Calculations on Cl trapped at a vacancy of Si in Ni2Si (Pnma) (nearest neighbors of Cl: 9 Ni) with r²SCAN (remark: not checked against measurements; the small cell strains the interstitial, raising its energy) yield a binding energy of interstitial Cl to the vacancy (positive if they attract, without zero-point energy) of 4.34 eV and a binding energy of interstitial Cl to the vacancy (positive if they attract, with zero-point energy) of 4.35 eV.
With RPBE on rescaled r2SCAN geometries, we obtain for Cl trapped at a vacancy of Ni in Ni3Si (Pm-3m) (Cl adjacent to 4 Ni and 4 Si) (remark: not checked against measurements; the small cell strains the interstitial, raising its energy) a binding energy of interstitial Cl to the vacancy (positive if they attract, without zero-point energy) of 3.69 eV and a binding energy of interstitial Cl to the vacancy (positive if they attract, with zero-point energy from r2SCAN) of 3.69 eV.
With PBEsol on rescaled r2SCAN geometries, we obtain for Cl trapped at a vacancy of Si in Mo3Si (Pm-3n) (nearest neighbors of Cl: 12 Mo) (remark: not checked against measurements) a binding energy of interstitial Cl to the vacancy (positive if they attract, without zero-point energy) of 6.24 eV and a binding energy of interstitial Cl to the vacancy (positive if they attract, with zero-point energy from r2SCAN) of 6.29 eV.